Q: What does PBE0-D3(BJ)/SMD//B3LYP-D4 give for NH<sub>2</sub>OH + Si(NH<sub>2</sub>)<sub>3</sub>(NHSiH<sub>3</sub>) → Si(NH<sub>2</sub>)<sub>3</sub>(ONH<sub>2</sub>) + SiH<sub>3</sub>(NH<sub>2</sub>) (in water) (undissociated molecules at 1 mol/L in pure water, no explicit solvent) (remark: checked against only a few measurements)?
A: The Gibbs free energy change for the reaction at 25 °C is -22.9 kJ/mol.